The reaction GeH3SiH3(g) → GeH3* + SiH3* (dissociative adsorption) at the two atoms of one dimer (bare Si and bare Si) on otherwise H-covered Si(001)-2×1 (2.36 nm² cell) was studied in HSE06-D3(BJ)//r²SCAN+rVV10 (remark: r2SCAN+rVV10 missed its lab check on barriers; a lower path may exist), where its E(TS) − E(adsorbed reactants) equals 0.93 eV, its energy of the transition state with respect to the infinitely separated reactants equals 0.22 eV, its energy barrier in the reverse direction equals 3.13 eV and its effective barrier (largest climb from any state to a later one along the reaction path) equals 0.93 eV.